Calculated properties

Al1 Cu2 Ni1 (P2/m, #10) (-1% (001) biaxial strain) was studied in GGA-PBE, where its average volume per atom equals 12.0 A^3/atom.
Within GGA-PBEsol, Fe3 Ni1 (Fm-3m, #225) (under an applied pressure of 3 GPa) is found to have an average volume per atom of 10.9 A^3/atom.
Si7 Sn3 (R3m, #160) (+1.5% (0001) biaxial strain) was studied in MACE-MPA-0 (machine-learned potential), where its average volume per atom equals 25.1 A^3/atom.
C5 Si3 (P-43m, #215) was studied in GGA-PBE, where its average volume per atom equals 9.3 A^3/atom.